First-principles data

triclinic C12H20N14Ni (P-1)
functional: HSE06
calculated energy gap: 3.31 eV